According to r2SCAN meta-GGA, La2Sc (C2/m) has an enthalpy of formation of 0.05 eV/atom.